Simulation summary

Within DFT (r2SCAN), RhSn10Ge4AsO32 (Fmmm) is found to have a modulus of rigidity (G) of 104 GPa and an elastic modulus of 269 GPa.